DFT results

At the PBEsol level, rhombohedral WMoHfC2 [R3m] shows a density of states within about 0.2 eV of the Fermi level of 0.673 states/eV per atom, a shear modulus (Hill average) of 115.3 GPa, a Young's modulus (Hill average) of 299.1 GPa, an elastic constant C11 of 379.1 GPa, an elastic constant C12 of 97.75 GPa and an elastic constant C13 of 224.0 GPa.
At the vdW-DF3-opt1 level, tetragonal Nb7Ti [P4/mmm] shows a density of states within about 0.2 eV of the Fermi level of 1.684 states/eV per atom.
According to PBEsol, monoclinic MnAgO2 [C2/m] (+2% (100) biaxial strain) (remark: not the ground state) has a density of states within about 0.2 eV of the Fermi level of 0.328 states/eV per atom, a mean Fermi velocity of 2.335 10⁵ m/s, a spin polarisation near the Fermi level of 26.54 %, a largest spin moment on one atom of 3.323 μB, an energy relative to the unstrained cell of 5.475 meV/atom and a mean in-plane stress, positive in tension of 3.229 GPa.
At the WC level, tetragonal NiMg2 [I4/mcm] (remark: doubtful) shows a density of states within about 0.2 eV of the Fermi level of 0.333 states/eV per atom.
According to AM05, hexagonal Ag3Zn2Mg3 [P-62m] has a density of states within about 0.2 eV of the Fermi level of 0.310 states/eV per atom.
According to PBEsol, Pt3Ag5 [R-3m] (remark: doubtful) has a density of states within about 0.2 eV of the Fermi level of 0.384 states/eV per atom.
At the BEEF-vdW level, tetragonal Cu3AuSc4 [P4/mmm] (in the unit cell of Sc4AuZn3) shows a density of states within about 0.2 eV of the Fermi level of 0.762 states/eV per atom.
At the LDA level, tetragonal CuWTi2 [P4/mmm] shows a density of states within about 0.2 eV of the Fermi level of 0.920 states/eV per atom and a mean Fermi velocity of 3.446 10⁵ m/s.
According to AM05, RuRh3Pt4 [P4/mmm] (on the lattice of RuRh3Al4) has a density of states within about 0.2 eV of the Fermi level of 1.307 states/eV per atom.
At the LDA level, tetragonal In2AuLa3 [P4/mmm] shows a density of states within about 0.2 eV of the Fermi level of 0.970 states/eV per atom.
According to PBEsol, Co7In [Fm-3m] has a density of states within about 0.2 eV of the Fermi level of 1.553 states/eV per atom, a spin polarisation near the Fermi level of -74.65 %, a shear modulus (Hill average) of 75.34 GPa, a Young's modulus (Hill average) of 200.4 GPa, an elastic constant C11 of 250.0 GPa and an elastic constant C12 of 169.2 GPa.
At the HSE06 level, orthorhombic Zn2Pt2Rh2NbTa [C222] shows a density of states within about 0.2 eV of the Fermi level of 0.161 states/eV per atom, a shear modulus (Hill average) of 94.79 GPa, a Young's modulus (Hill average) of 250.9 GPa, a Poisson's ratio (Hill average) of 0.324, a longitudinal speed of sound in a polycrystal of 5.090 km/s and a transverse speed of sound in a polycrystal of 2.600 km/s.
According to HSE06, trigonal V2TaSiC4 [P3m1] has a density of states within about 0.2 eV of the Fermi level of 0.418 states/eV per atom.
At the r2SCAN level, Sc2CAs [P63/mmc] shows a density of states within about 0.2 eV of the Fermi level of 0.227 states/eV per atom.
According to HISS, hexagonal InNb4C2P [P-6m2] has a density of states within about 0.2 eV of the Fermi level of 0.354 states/eV per atom.
At the HSE06 level, monoclinic Ti3VSi2Ge2 [Pm] (in the unit cell of ZrTi3Si2Ge2) shows a density of states within about 0.2 eV of the Fermi level of 0.457 states/eV per atom.
At the r2SCAN level, tetragonal Zn2PtMg3 [P4/mmm] shows a density of states within about 0.2 eV of the Fermi level of 0.269 states/eV per atom, a Drude plasma energy (mean over directions) of 7.058 eV, a Drude plasma energy (in the basal plane) of 7.587 eV, a Drude plasma energy (along c) of 5.861 eV, a resistivity times mean free path, ρλ (mean over directions) of 11.27 10⁻¹⁶ Ω m² and a resistivity times mean free path, ρλ (in the basal plane) of 10.08 10⁻¹⁶ Ω m².
According to HSEsol, Zr2Pd4ZnAl [P-3m1] has a density of states within about 0.2 eV of the Fermi level of 0.537 states/eV per atom.
At the LDA level, orthorhombic PbHgCu2S2Te2 [Fmm2] shows a density of states within about 0.2 eV of the Fermi level of 0.319 states/eV per atom.
At the PBEsol level, rock-salt cadmium selenide shows a density of states within about 0.2 eV of the Fermi level of 0.318 states/eV per atom, a mean Fermi velocity of 4.262 10⁵ m/s, a shear modulus (Hill average) of 30.24 GPa, a Young's modulus (Hill average) of 79.53 GPa, an elastic constant C11 of 124.4 GPa and an elastic constant C12 of 45.30 GPa. Experimentally, CdSe (P63mc) has a shear modulus of 15.3 GPa and a Young's modulus of 50 GPa.
At the AM05 level, orthorhombic CrSc5 [Cmmm] (remark: not the ground state) shows a density of states within about 0.2 eV of the Fermi level of 1.580 states/eV per atom, a spin polarisation near the Fermi level of -13.81 % and a largest spin moment on one atom of 3.132 μB.
At the LDA (VWN) level, TaZrCGe [P-6m2] shows a density of states within about 0.2 eV of the Fermi level of 0.534 states/eV per atom.
According to HSE06, MnP-type tungsten phosphide [Pnma] (+1% uniaxial deformation along [100]) has a density of states within about 0.2 eV of the Fermi level of 0.285 states/eV per atom.
At the r2SCAN level, hexagonal Pd2Ge [P-62m] shows a density of states within about 0.2 eV of the Fermi level of 0.237 states/eV per atom.
At the r2SCAN+SOC level, tetragonal Zn2Cd4Ca [I4/mmm] shows a density of states within about 0.2 eV of the Fermi level of 0.284 states/eV per atom.
At the PBEsol+SOC level, DyCoSi [P4/nmm] shows a density of states within about 0.2 eV of the Fermi level of 2.338 states/eV per atom, a largest spin moment on one atom of 4.564 μB and a largest orbital moment on one atom, in size of 2.588 μB.
According to rev-vdW-DF2, tetragonal AlZr2Sc [I4/mmm] has a density of states within about 0.2 eV of the Fermi level of 1.040 states/eV per atom and a mean Fermi velocity of 3.244 10⁵ m/s.
According to r2SCAN, orthorhombic NbTa5 [Cmmm] has a density of states within about 0.2 eV of the Fermi level of 1.301 states/eV per atom.
At the PBEsol level, tetragonal AgLaSi [I41md] (-2.4% (001) biaxial strain) shows a density of states within about 0.2 eV of the Fermi level of 0.762 states/eV per atom, an energy relative to the unstrained cell of 12.12 meV/atom and a mean in-plane stress, positive in tension of -3.792 GPa.
According to HISS, orthorhombic PtMo5 [Cmmm] (in the unit cell of V5Pt) has a density of states within about 0.2 eV of the Fermi level of 0.676 states/eV per atom.
According to WC, tetragonal GaZn2AuLa [I-4m2] has a density of states within about 0.2 eV of the Fermi level of 0.715 states/eV per atom.
At the r2SCAN level, tetragonal Al3Rh2Ti [P4/mmm] (-0.75% (001) biaxial strain) shows a density of states within about 0.2 eV of the Fermi level of 0.392 states/eV per atom, an energy relative to the unstrained cell of 1.159 meV/atom and a mean in-plane stress, positive in tension of -1.534 GPa.